Simulation summary

Q: What does r²SCAN+rVV10 give for SnVS2Se2 (P-3m1)?
A: The magnetic moment is 0.2 μB per atom.

Task: estimate the BEEF-vdW result for WInOBr4 (C2/m, no. 12).
Answer: DOS within ~0.2 eV of EF 0.838 states/eV per atom

Task: estimate the DFT (PBEsol) result for ZrMoNi2Si4 (P4mm, no. 99).
Answer: DOS within ~0.2 eV of EF 0.707 states/eV per atom

Q: What does DFT (PBEsol) give for Li2CaY3S6 (C2/m)?
A: The DOS within ~0.4 eV of EF is 0.216 states/eV per atom, the G_VRH is 40.21 GPa, the aggregate Young's modulus Y (VRH) is 99.08 GPa, the νH is 0.232, the vL (polycrystal) is 5.732 km/s and the transverse acoustic velocity vT in polycrystalline form is 3.386 km/s.